{"formula": "amorphous InGaZnO4 (cooled at 270 K/ps)", "case": "O atom (neighbours Ga at 1.86 Å (which has 4 O), Ga at 1.90 Å (4 O), Zn at 2.10 Å (4 O)), defect-free, quenched sample 8", "xc": "LAK ΔSCF on r²SCAN geometries", "remark": "not checked against measurements; a learned potential made the glass", "EB(O 1s) − ⟨EB(O 1s, defect-free film)⟩ [eV]": 0.78}
{"formula": "SiO2(101) (α-cristobalite, single SiOH: 4.9 nm⁻²)", "case": "Hf atom (in Cl2HHfO2; bonded to 2 O and 2 Cl, and to 2 O of the surface) of the adsorbed product of the step O-HfCl3* + H2O2 → O-HfCl2(OOH)* + HCl (earlier: HfCl4 binds at O-H and loses Cl as HCl), surface coverage 0.61 nm⁻²", "xc": "HSE06 ΔSCF on r²SCAN+rVV10 geometries", "remark": "its lab check passed, but had no case like this; its calibration, in a metal, may not carry over; the product may have lower forms; less sure for a transition metal in a compound", "hafnium 4f7/2 ionisation energy referred to the adsorbate-free surface's vacuum level after calibration against a single measured line [eV]": 23.27}
{"formula": "adlayer of dmbd on Ru(0001)", "case": "1.59 nm² cell, dmbd: 2,3-dimethylbutadiene", "xc": "r²SCAN+rVV10//rev-vdW-DF2", "remark": "not checked against measurements; a forced packing, past saturation", "average chemisorption or physisorption energy per adsorbate at 3.8 per nm², negative if bound [eV]": -1.44, "average chemisorption or physisorption energy per adsorbate at 4.4 per nm², negative if bound [eV]": -0.76}
{"formula": "amorphous HfO2 with 6.7 OH per nm²", "case": "reaction [CH3O3S]* + Hf(NMe2)4 → NMe2* + [CH3O3S]Hf(NMe2)3* (Hf(NMe2)4 = tetrakis(dimethylamido)hafnium) at a full inhibitor layer of methanesulfonic acid (bound by MeSO3H + OH* → CH3SO3* + H2O; 4.2 per nm²), 1.19 nm² cell", "xc": "r²SCAN+rVV10", "remark": "not checked against measurements; in the adsorbed product the ligand only bridges to the surface; one patch of a glass that a learned potential made", "reaction energy to the adsorbed products, relative to the separated reactants [eV]": 0.62}